Computed values

HSE06 hybrid DFT gives a Si atom (bonded to 4 O at 1.59 to 1.63 Å; 5.5 Å into the amorphous SiO2 from the interface at the C face (000-1) of 4H-SiC) in a stack of SiO₂ on the polar planes of SiC (4H polytype, model 2) (remark: one small model of the interface) an IAO partial charge on Si in the ground state of 1.84 e. ωB97M-V//r2SCAN+rVV10 predicts that the reaction In(HCOO)* + HCOOH(g) → In(HCOO)2* + H* (on O) at a top In atom (originally bonded to 5 O) on pristine bixbyite In₂O₃(111) surface (simulation cell with a 1.78 nm² cross-section parallel to the surface) (remark: not checked against measurements; a state may be metastable) has a ΔE of ligand uptake of -1.48 eV. HSE06 hybrid DFT predicts that an O vacancy with added 2 F near the interface of amorphous Al2O3 on amorphous InGaZnO4 (1.5 Å into the amorphous InGaZnO4 from interface 1) (remark: one site in one model; a nearby site is lower; a lower state of another sort isn't counted; a lower structure may be missing; includes a wider rearrangement of the stack; not checked against measurements) has an energy gained by binding 2 separate interstitial F atoms from 6.3 Å into a-InGaZnO₄ (positive if bound), EF at the bottom of the a-InGaZnO₄ conduction band of 2.40 eV. r2SCAN ΔSCF gives an O atom (neighbours Ga at 1.79 Å (which has 4 O), Ga at 1.80 Å (3 O); 2.81 Å from the defect) at an O vacancy holding one H (charge -1; as H on metal; the missing O was bonded to 2 In, 1 Ga and 1 Zn; nearest metals Ga at 1.7 Å, Zn at 2.6 Å, In at 2.6 Å, In at 3.0 Å and Zn at 3.4 Å) in low-density non-crystalline InGaZnO₄ (mass density 4.75 g/cm³) (remark: not checked against measurements; a learned potential made the glass; it may ionize in a larger cell; metals trap two of the electrons, and in HSE06 such forms are almost never as stable as charge +1; includes a lasting rearrangement of the glass; without the cell's charged background, about 0.2 eV higher per unit of positive charge) an O 1s core-level binding energy shift relative to the O average in the defect-free film of -0.62 eV. r2SCAN meta-GGA gives monoclinic (P21/c) ZrO₂ with Y on 6.25% and Sc on 6.25% of cation sites and compensating vacancies on 3.12% of O sites (no applied stress, one SQS realization with cell contents Zr₂₈Y₂Sc₂O₆₂) (remark: not checked against measurements) a shortest edge length of the pseudo-cubic unit cell of 5.187 Å, an intermediate pseudocubic lattice parameter of 5.218 Å and a longest edge of the pseudocubic cell of 5.338 Å. r2SCAN meta-GGA gives an O atom (bonded to 3 In and 1 Zn; 3.21 Å from the defect) at an O vacancy holding two H (charge 0; as two H on metals; the missing O was bonded to 2 In and 1 Zn; nearest metals In at 2.1 Å, In at 2.1 Å, Zn at 2.2 Å, In at 3.2 Å and Zn at 3.2 Å) in amorphous InGaZnO_x (In/Ga/Zn molar ratio 5/1/3) (remark: not checked against measurements; a learned potential made the glass; with the core hole its sign may differ) an initial-state chemical shift of the O 1s binding energy from its mean in the defect-free film of -0.12 eV and an initial-state oxygen 1s core-electron binding energy minus that of the same atom without the defect of 0.01 eV. r2SCAN ΔSCF on r2SCAN+rVV10 geometries gives a C atom (in a molecule with no bond to the surface; bonded to H, 2 C and Hf; one of 10 alike) of intact adsorbed HfCp2Me2 on a-SiO₂ functionalized with OH at 4.1 groups/nm² (coverage = 0.69/nm2) (remark: not checked against measurements; one small patch, and a learned potential made the glass; the surface is metastable, as it has a lower form) a core-level C 1s binding-energy shift (relative to C bonded to H, 2 C and Hf in gaseous HfCp2Me2) of -0.37 eV, an initial-state part of the C 1s shift (relative to C bonded to H, 2 C and Hf in gaseous HfCp2Me2) of 0.22 eV and a final-state (screening) part of the C 1s shift (relative to C bonded to H, 2 C and Hf in gaseous HfCp2Me2) of -0.59 eV. optB88-vdW//rev-vdW-DF2 gives Si3H8 adsorbed on Si-terminated tetragonal WSi2(112) precovered with 9.6 Si per nm² (1.24 nm² cell) (remark: the same calculation in rev-vdW-DF2 missed its lab check on clean surfaces) an adsorption energy E_ads (negative = bound) of -0.87 eV and a shift in adsorption energy vs. the clean surface (positive if weaker) of -0.23 eV. CCSD(T)//ωB97X-D3(BJ) predicts that dissociative electron attachment to gas-phase TaCl₂(OH) forming OH⁻ and TaCl₂ (remark: not checked against measurements; a ground state's spin is unsure) has an Eth (thermochemical, 0 K) of 3.65 eV. r2SCAN+rVV10//rev-vdW-DF2 predicts that Zn(C₂H₅)Cl* → ZnCl* + C₂H₅* on Ru(0001) (remark: the same calculation in rev-vdW-DF2 missed its lab check; only an estimate, as no saddle converged; a reactant or product has no intact minimum) has an energy of the activated complex relative to the reactant in the gas phase of -0.37 eV. HSE06 hybrid DFT predicts that the complex formed by carbon in an interstitial position and a substitutional germanium dopant in diamond cubic Si in #227 (charge +1, spin 1/2, about Cs symmetry, nucleus: Si with 4 Si at 2.34 to 2.36 Å, 3.31 Å from the atom with the most spin, mean of 2 alike) (remark: sensitive to the k-mesh) has a Voronoi atomic spin population ρ of 0.036 electrons, a s contribution to the site's PAW-sphere spin magnetisation of 0.003 electrons, a PAW-sphere p spin population of the atom of 0.015 electrons and a Nd↑ − Nd↓ in the atom's PAW sphere of 0.001 electrons. B2GP-PLYP-D3(BJ)//ωB97X-D3(BJ) predicts that the gas-phase dissociation Au(N2) → Au + N2 (remark: not checked against measurements) has a bond dissociation energy at 0 K of 0.04 eV. HSE06 hybrid DFT gives interstitial C in monoclinic HfO2 in P21/c (charge -1, spin 1/2, about C1 symmetry, nucleus: C with 1 O at 1.43 Å and 3 Hf at 2.17 to 2.51 Å, part of the defect and with the most spin) (remark: this charge is never the stable one) an A_iso(¹³C) of 42.1 MHz, a dipolar ¹³C hyperfine coupling constant T (A∥ = a_iso + 2T) of 56.4 MHz, a Voronoi atomic spin population ρ of 0.596 electrons, a s contribution to the site's PAW-sphere spin magnetisation of 0.016 electrons and a PAW-sphere p spin population of the atom of 0.300 electrons. r2SCAN + T-matrix and Boltzmann transport predicts that sulfur incorporated on the phosphorus sublattice in cubic InP in #216 (q = +1, defect density 1×10²⁰ cm⁻³, without phonon-carrier scattering) (remark: this method missed its lab check on dopants that give free carriers; the defect's scattering is probably a little low) has a κph at T = 200 K of 69.1 W/mK, a κph at T = 400 K of 33.3 W/mK and a κph at T = 600 K of 20.4 W/mK. r2SCAN-D4//ωB97X-D3(BJ) gives the gas-phase dissociative ionization e⁻ + Ge(OH)(dmap) → Ge(dmap)⁺ + OH + 2 e⁻ (dmap: 1-dimethylamino-2-propoxo) (remark: not checked against measurements) an Eth (thermochemical, 0 K) of 9.58 eV. RPBE predicts that the (201)[010] STGB in β-Sn (remark: not checked against measurements; a lower structure may exist; the work of separation may be too high; the cut leaves faces that lie above the crystal's plain ones; may depend on the cell's size; the boundary is a wide layer) has a work of separation, W_sep of 0.51 J/m2. HSE06 + Boltzmann transport with a constant mean free path predicts that AlAg₂Li in #225 (after r2SCAN structural relaxation) (remark: the same calculation in r2SCAN missed its lab check) has an apparent carrier conc. n_Hall at 295 K (from magnitude of avg. RH) of 10.3 ×10²² cm⁻³ and a Hall mobility per nm of mean free path at 295 K of 0.694 cm²/(V s). ωB97M(2) with measured sublimation enthalpies and rev-vdW-DF2's formation energy of the solid gives the reaction Ir(EtCp)(cod)(g) + AlH(CH3)2(g) → IrAl(s) + 17/7 cyclo[C(CCH2)CHCHCHCH](g) + 47/7 H2(g) (cod: 1,5-cyclooctadiene) (remark: the same calculation in ωB97M-V missed its lab check) a ΔrH(298 K) of 6.70 eV. ωB97M-V/SMD//B3LYP-D4 predicts that OH⁻ attack on a Ga(OH)₂(H₂O)-NHGa(OH)₂(H₂O) cluster representing GaN with Ga–N bond rupture in aqueous medium (hydrolysis reaction, 3 additional explicit waters, etchant concentration 1 mol/L) (remark: this method missed its lab check; the metal has fewer neighbors than in many solids, so may react far more easily than its film; the metal may hold too few waters; ωB97M-V's barriers on metals are below measured ones; forms with a further bridge, which can be much lower, were left out) has a Gibbs free energy of activation ΔG‡ at 25 °C for the greatest climb from the reactants or any previously reached minimum of 63.2 kJ mol⁻¹ and a log10 k (Eyring, per bond, k in s⁻¹, 25 °C, 1 M etchant) of 1.7. ωB97M-V/C-PCM//B3LYP-D4 predicts that the aqueous cleavage of the Si-O bond of Si((CH2)3NH2)(OH)2-OSiH3 (a cluster model of a low-k film or a silane's monolayer) by HF (1 M etchant, 3 more waters treated explicitly, associative channel) (remark: this method missed its lab check) has a free energy of the pre-reaction complex with respect to the isolated reactants at 25 °C of -22.5 kJ mol⁻¹, a Gibbs free energy change at 25 °C from the separated reactants to transition state 1 (Si-F bond-forming step) of 19.3 kJ mol⁻¹, a free energy of the adduct intermediate relative to the isolated reactants at 25 °C of 8.3 kJ mol⁻¹, a ΔG‡(TS2) with respect to the separated reactants for Si–O bond scission at 25 °C of 30.3 kJ mol⁻¹ and a Gibbs free energy of the product complex relative to the separated reactants at 25 °C of 2.0 kJ mol⁻¹. HSE06 on r2SCAN geometries gives a Ga atom (bonded to 4 O; 3.64 Å from the defect) at an O vacancy holding two H (charge +2; as one H on metal and a hydroxyl; the missing O was bonded to 3 In and 1 Zn; nearest metals Zn at 1.8 Å, In at 2.1 Å, In at 2.4 Å, In at 2.4 Å and Ga at 3.8 Å) in amorphous InGaZnO_x (In/Ga/Zn molar ratio 2/1/1) (remark: such values missed their lab check; a learned potential made the glass) a ⁷¹Ga quadrupole coupling constant (C_Q) of -13.0 MHz. RPBE on r2SCAN geometries gives vacancy-assisted silver migration in Mo₂N in #141 (occupying the Mo lattice site, associated with a missing Mo atom) (remark: not checked against measurements; the host's order may not be its lowest; the perfect host can distort, which makes this less sure; the ideal crystal is unstable in this method; activation energies built on it missed their lab check) a barrier to long-range 3D migration of 3.33 eV and an E_saddle,max (solute hops) − E_min (solute–vacancy pair) of 1.35 eV. HSE06 hybrid DFT gives a vacancy of Ga next to interstitial F in wurtzite GaN in P63mc (in its lowest form at each charge) (remark: not checked against measurements) a relaxation volume at charge -2, Fermi level at the top of the valence band of 8.6 Å3, a relaxation volume in charge state -2 with the Fermi level at the conduction band minimum of -3.6 Å3, a formation energy shift per percent of tensile biaxial (001) strain, q = -2, at EF = EV of -147 meV/%, a strain derivative of the defect formation energy for uniaxial stress along [100] (tensile strain positive), charge state -2, EF at the VBM, minimum over defect orientations of -61 meV/% and a formation energy change per unit tensile strain under [100] uniaxial stress, highest value over orientations, q = -2, EF at the valence band maximum of -28 meV/%. r2SCAN+rVV10 predicts that the reaction O-H* + MoF6 → O-MoF5* + HF on amorphous Si₂N₂O slab bearing NH₂ (1.7 nm⁻²), OH (3.4 nm⁻²) and NH (3.4 nm⁻²) (cell footprint 1.18 nm²) (remark: this method missed its lab check on barriers; its edge-sharing tetrahedra may be unusually reactive; one patch of a glass that a learned potential made; the slab has a lower form) has a TS energy relative to separated reactants of -0.54 eV. HSE06//r2SCAN+rVV10 gives the removal of one surface atom as GaCl3(g) on Cl/GaAs(110) with 8.9 Cl atoms nm⁻² adsorbed on the originally clean surface (simulation cell with a 1.35 nm² cross-section parallel to the surface) (remark: not checked against measurements; a rebuilt layer, which a real surface needn't reach; an upper bound) an energy required for removal at the least strongly held site found, any ligands being taken from the surface of 0.29 eV. B2GP-PLYP-D3(BJ)//ωB97X-D3(BJ) gives gaseous Sc(NH2)2 (name: diamidoscandium) (remark: not checked against measurements) a VIE of 5.88 eV, an adiabatic ionisation potential (AIP) of 5.80 eV, a vertical electron affinity of 0.57 eV, an electron affinity (adiabatic) of 0.64 eV and a vertical detachment energy of the anion of 0.62 eV. r2SCAN+rVV10 predicts that rutile TiO2 ((101) film clamped to the lattice of SnO2, space group Pc, the ideal rutile cell's axes) (remark: not checked against measurements; undoped rutile TiO2 comes out much too soft) has a mean polar off-centring of titanium along the a axis of 0.140 Å, a b component of the average Ti polar displacement of 0.000 Å and a c component of the average Ti polar displacement of 0.092 Å. DFT (PBEsol) gives Sr2Pd in Pnma (r2SCAN structure, axes b < a < c) a ballistic-limit conductance per cross-sectional area, current crossing the (001) plane of 0.190 ×10¹⁵ S/m², a ballistic-limit conductance per cross-sectional area, current crossing the (100) plane of 0.170 ×10¹⁵ S/m², a ballistic-limit conductance per cross-sectional area, current crossing the (010) plane of 0.158 ×10¹⁵ S/m², a ballistic-limit conductance per cross-sectional area, current crossing the (110) plane of 0.169 ×10¹⁵ S/m², a ballistic-limit conductance per cross-sectional area, current crossing the (101) plane of 0.181 ×10¹⁵ S/m² and a ballistic-limit conductance per cross-sectional area, current crossing the (011) plane of 0.172 ×10¹⁵ S/m². r2SCAN meta-GGA gives an O vacancy in amorphous In-Ga-Zn oxide (In:Ga:Zn = 10:1:1) (177-atom sample no. 1) (remark: a learned potential made the glass; not checked against measurements) a percolation barrier for migration, referenced to the deepest site, charge +2 of 1.18 eV. r2SCAN+rVV10 predicts that Cd single atom on pristine 2D hexagonal bilayer SiO₂, free-standing (TS for passing through the sheet) has a magnitude of z relative to the sheet midplane of 2.14 Å, a net Bader charge of Cd of 0.16 e, a Cd magnetic moment (Hirshfeld) of 0.00 μB, a total magnetic moment of 0 μB, a shortest Cd-O distance of 2.74 Å and a shortest Cd-Si distance of 3.12 Å. ωB97M-V//ωB97X-D3(BJ) predicts that gaseous AlOCl2⁺ (rearranged, cation of: dichlorooxoaluminium) has a ground-state multiplicity of 1. DFT (PBEsol) gives SrTiO₃ with the perovskite structure ((111) film at +2% biaxial strain, space group Cc, pseudocubic axes a ≤ b ≤ c) (remark: not checked against measurements; functionals give different space groups; omits the quantum motion that keeps real SrTiO3 non-polar) a mean polar off-centring of titanium along the a axis of 0.100 Å, a b component of the average Ti polar displacement of 0.080 Å and a c component of the average Ti polar displacement of 0.081 Å.